{"formula": "LaInSb", "sg": "#129", "xc": "r2SCAN+rVV10", "Wulff-averaged surface energy [J/m²]": 0.59, "equilibrium morphology flatness": 1.26, "elongation of the Wulff shape": 1, "sphericity (Wulff construction)": 0.84, "E_f of a 5 nm nanoparticle [eV atom⁻¹]": -0.800}